## cubic MnCo2 (Fd-3m)
WC results
density of states within about 0.2 eV of the Fermi level: 1.145 states/eV per atom
spin polarisation near the Fermi level: -49.02 %
largest spin moment on one atom: 3.396 μB